Within r2SCAN+rVV10 on rescaled rev-vdW-DF2 geometries, the Cu_Ru defect 2.3 Å below the Ru(10-11) surface (remark: the same calculation in rev-vdW-DF2 missed its lab check on pure metals) is found to have a Cu_Ru defect formation energy with chemical potentials from solid Cu and solid Ru of 1.12 eV and an energy change on moving the impurity to this site from an equivalent site 4.4 Å below the surface of 0.23 eV.
Within BEEF-vdW on rescaled rev-vdW-DF2 geometries, S in place of one Si atom 0.4 Å below the Sc-terminated ScSi(010) surface (axes c < a < b, S relaxes off the site) (remark: the same calculation in rev-vdW-DF2 missed its lab check on pure metals) is found to have an incorporation energy of S in place of Si (vs. gaseous H2S less H2 for S, crystalline Si for the removed atom) of -1.73 eV.
one scandium atom incorporated substitutionally on the silicon sublattice of TiSi2 (C54 phase) 0.5 Å below the Si/Ti-terminated (131) surface (indexed with a < b < c, Sc off-site after relaxation) was studied in r2SCAN+rVV10 on rescaled rev-vdW-DF2 geometries (remark: the same calculation in rev-vdW-DF2 missed its lab check on pure metals; a host atom moved far off its site), where its Sc_Si defect formation energy with chemical potentials from solid Sc and solid Si equals -0.40 eV and its energy change on moving the impurity to this site from an equivalent site 4.6 Å below the surface equals -1.46 eV.
the (112) slab of tetragonal WSi2 with one Pd atom substituted at the W site 1.2 Å below its Si-terminated surface was studied in BEEF-vdW on rescaled rev-vdW-DF2 geometries (remark: the same calculation in rev-vdW-DF2 missed its lab check on pure metals), where its Pd_W defect formation energy with chemical potentials from solid Pd and solid W equals 0.48 eV and its energy change on moving the impurity to this site from an equivalent site 5.1 Å below the surface equals -0.89 eV.
Within RPBE on r2SCAN geometries, La substituting for W in amorphous W4N (mean value over the sites sampled) (remark: not checked against measurements; a learned potential made the glass) is found to have a substitution energy relative to bulk La and bulk W of 2.72 eV.
Pd substituting for Zr in amorphous ZrB2 (mean value over the sites sampled) was studied in PBEsol on r2SCAN geometries (remark: not checked against measurements; a learned potential made the glass), where its substitution energy relative to bulk Pd and bulk Zr equals 1.82 eV.
Within r2SCAN+rVV10 on rescaled rev-vdW-DF2 geometries, a single Ti_Al defect 2.9 Å beneath the Al-terminated NiAl(100) surface (remark: the same calculation in rev-vdW-DF2 missed its lab check on pure metals; the clean slab may be magnetic) is found to have a Ti_Al defect formation energy with chemical potentials from solid Ti and solid Al of 0.43 eV.
Within r2SCAN+rVV10 on rescaled rev-vdW-DF2 geometries, a single substitutional Zn impurity in the surface plane of Cu(100) (remark: the same calculation in rev-vdW-DF2 missed its lab check on pure metals) is found to have a Zn_Cu defect formation energy with chemical potentials from solid Zn and solid Cu of -0.53 eV and an energy change on moving the impurity to this site from an equivalent site 5.4 Å below the surface of -0.27 eV.
a single Ge-for-Ti substitution 1.1 Å under the mixed Si–Ti termination of Ti5Si3(0001) was studied in rev-vdW-DF2 (remark: this method missed its lab check on pure metals), where its Ge_Ti defect formation energy with chemical potentials from solid Ge and solid Ti equals 1.90 eV and its energy change on moving the impurity to this site from an equivalent site 3.8 Å below the surface equals -0.09 eV.
Within PBEsol on r2SCAN geometries, P substituting for W in amorphous W2C (mean value over the sites sampled) (remark: not checked against measurements; a learned potential made the glass) is found to have a substitution energy relative to bulk P and bulk W of 0.52 eV.
substitutional Zr at a top-layer Ru site of Al/Ru-terminated RuAl(110) was studied in r2SCAN+rVV10 on rescaled rev-vdW-DF2 geometries (remark: the same calculation in rev-vdW-DF2 missed its lab check on pure metals; the slab may have a lower magnetic state), where its Zr_Ru defect formation energy with chemical potentials from solid Zr and solid Ru equals -0.79 eV and its energy change on moving the impurity to this site from an equivalent site 4.2 Å below the surface equals -1.12 eV.
Within BEEF-vdW on rescaled rev-vdW-DF2 geometries, the H_Rh defect 3.7 Å below the Rh(100) surface (H in a side position in the vacancy, including vacancy formation) (remark: the same calculation in rev-vdW-DF2 missed its lab check on pure metals) is found to have a ΔE_sub for H replacing Rh, gas-phase ½ H2 and solid Rh references of 1.91 eV.
Within RPBE on rescaled rev-vdW-DF2 geometries, hafnium replacing one cobalt atom in the outermost layer of the (110) surface of CoSi2 terminated by cobalt and silicon (structural relaxation displaces hafnium from the site) (remark: the same calculation in rev-vdW-DF2 missed its lab check on pure metals) is found to have a substitution energy of Hf for Co relative to solid Hf and ferromagnetic bulk Co of 0.47 eV and an energy change on moving the impurity to this site from an equivalent site 3.8 Å below the surface of -1.72 eV.
a single Sn_Si defect 5.3 Å beneath the Si-terminated ZrSi2(021) surface (axis convention c < a < b) was studied in r2SCAN+rVV10 on rescaled rev-vdW-DF2 geometries (remark: the same calculation in rev-vdW-DF2 missed its lab check on pure metals; not fully relaxed), where its substitution energy E_sub (Sn from solid α-Sn, Si to solid Si) equals 0.60 eV.
one H atom filling a single Si vacancy in the top atomic layer of the Si-terminated (011) facet of IrSi (b < a < c, H sits off-centre in its vacancy, formation of the vacancy included) was studied in BEEF-vdW on rescaled rev-vdW-DF2 geometries (remark: the same calculation in rev-vdW-DF2 missed its lab check on pure metals), where its ΔE_sub for H replacing Si, gas-phase ½ H2 and solid Si references equals 1.65 eV.
Ni substituting for one Ti atom 0.2 Å below the (100) surface of TiN was studied in r2SCAN+rVV10 on rescaled rev-vdW-DF2 geometries (remark: the same calculation in rev-vdW-DF2 missed its lab check on pure metals; run without spin, though it may be magnetic), where its substitution energy relative to bulk Ti and ferromagnetic bulk Ni equals 4.22 eV and its energy change on moving the impurity to this site from an equivalent site 4.2 Å below the surface equals -0.28 eV.
Within BEEF-vdW on rescaled rev-vdW-DF2 geometries, bromine replacing one molybdenum atom 2.3 Å below the tetragonal MoSi2(110) surface terminated by molybdenum and silicon (structural relaxation displaces bromine from the site) (remark: the same calculation in rev-vdW-DF2 missed its lab check on pure metals; a host atom moved far off its site; metastable, as a structure with a displaced host atom lies over 1 eV lower) is found to have a formation energy of substitutional Br on the Mo site relative to HBr(g) − 1/2 H2(g) and Mo(s) of 5.72 eV and an energy change on moving the impurity to this site from an equivalent site 4.6 Å below the surface of -2.02 eV.
Ir in place of one Co atom in the top plane of the ferromagnetic Co(0001) surface was studied in r2SCAN+rVV10 on rescaled rev-vdW-DF2 geometries (remark: the same calculation in rev-vdW-DF2 missed its lab check on pure metals), where its substitution energy of Ir for Co relative to solid Ir and ferromagnetic bulk Co equals -0.17 eV and its energy change on moving the impurity to this site from an equivalent site 4.0 Å below the surface equals -0.19 eV.
Ga substituting for Mo in amorphous MoN (mean value over the sites sampled) was studied in PBEsol on r2SCAN geometries (remark: not checked against measurements; a learned potential made the glass), where its substitution energy relative to bulk Ga and bulk Mo equals 1.50 eV.
Within r²SCAN, Au substituting for Ta in amorphous Ni50Ta50 (mean value over the sites sampled) (remark: not checked against measurements; a learned potential made the glass; only 2 sites gave a value) is found to have a substitution energy relative to bulk Au and bulk Ta of 0.02 eV.
In substituting for Ti in amorphous Ti38B25N37 (mean value over the sites sampled) was studied in r²SCAN (remark: not checked against measurements; a learned potential made the glass), where its substitution energy relative to bulk In and bulk Ti equals 4.38 eV.
Within r²SCAN, Ta on Zr's site in amorphous Zr41Si11N48 (mean over sites) (remark: not checked against measurements; a learned potential made the glass) is found to have a substitution energy relative to bulk Ta and bulk Zr of 1.11 eV.
Within RPBE on r2SCAN geometries, Y on Ti's site in amorphous TiSi (mean over sites) (remark: not checked against measurements; a learned potential made the glass) is found to have a substitution energy relative to bulk Y and bulk Ti of 0.53 eV.
Within r2SCAN+rVV10 on rescaled rev-vdW-DF2 geometries, the Rh_Pd defect 3.9 Å below the Pd(100) surface (remark: the same calculation in rev-vdW-DF2 missed its lab check on pure metals) is found to have a Rh_Pd defect formation energy with chemical potentials from solid Rh and solid Pd of 0.27 eV.